Calculated properties

Calculations on an O atom (bonded to 2 In and 1 Ga; 3.11 Å from the defect) at interstitial H (charge -1; as a hydroxyl; nearest metals Ga at 2.4 Å, In at 2.5 Å, Zn at 2.5 Å, In at 2.8 Å and In at 2.8 Å) in non-crystalline InGaZnO4 formed by cooling at 270 kelvin per picosecond with DFT-r2SCAN (remark: such values missed their lab check; a learned potential made the glass; metals trap two of the electrons, and in HSE06 such forms are almost never as stable as charge +1; includes a lasting rearrangement of the glass) yield a ¹⁷O quadrupolar coupling constant C_Q of 5.91 MHz and an EFG tensor asymmetry of 0.11.